First-principles data

r2SCAN meta-GGA predicts that substitutional Ge on the Sb site in CsKAgSb [P2$_1$/m] (site fraction 1/8) has a calculated widest band gap in the vicinity of the Fermi level of 0.661 eV and a calculated energy gap between occupied and unoccupied states of 0.661 eV.

DFT (PBEsol) gives CrZn$_4$ [I4/m] a bulk modulus K of 99 GPa.

SevenNet-l3i5 (machine-learned potential) gives the (001) surface of MgIn2 [C2/c] (6.9 Å film) (remark: doubtful) a surface energy γ of 0.39 J m-2.

DFT (PBEsol) gives MnFe$_3$ [P4/mmm] an average DOS within approximately ±0.4 eV of the Fermi level of 1.091 states/eV per atom, a spin polarisation near the Fermi level of 40.27 % and a highest spin magnetic moment among all atomic sites of 2.294 μ_B.

EAM (force field) predicts that CoPtCu2 [I4/mmm] has a bulk modulus K of 178 GPa.

rVV10 predicts that a 2D sheet of TiSTe [P2/m] (1L nanosheet) has a WF of 5.19 eV.

MS-B86bl gives substitutional Pb on the Al site in P-Ti$_3$AlC (site fraction 1/8) (remark: doubtful: it includes the strain energy of another functional's geometry) a substitution energy E$_{sub}$ of 0.51 eV.

DFT-LDA predicts that the (110) surface of MoCu [P4/mmm] (9.0 Å film) has a WF of 4.76 eV.